| Formula | Functional | Interface energy [J/m²] |
|---|---|---|
| NbC on BP(110) | r²SCAN | 1.07 |
| CdSe (10-10) with a Pt overlayer | r²SCAN | 0.810 |
| InP (100) with a Rh2Si overlayer | r²SCAN | 0.662 |
| Ca5Ge3 on Ge(111) | r²SCAN | 0.254 |